thallium yttrium bismuth oxide TlYBi2O6 in R3 by r2SCAN -> electron effective mass m* 2.30 m₀
Zr3Mn4Si4 in Immm by r2SCAN -> relative change in magnetic moment per unit volumetric strain, (dM/M)/(dV/V) 1.40, B 123 GPa